Computed values

Formula, Symmetry, Case, Method, Remark, Hole mass (harmonic mean over directions) [m_e]
Rb2NaFeBr6, Fm-3m, -, DFT-r2SCAN, not the ground state; doubtful, 1.169
C8H8O2Se2, P-1, lattice parameters set to C8H8O2S2 values, DFT-r2SCAN, doubtful, 2.520
ordered K1.5Rb1.5H2Cl, C2, -, DFT-HSE06, doubtful, 2.549
ordered Mg0.5Cd0.5InCl3, R3, -, DFT-r2SCAN, -, 1.603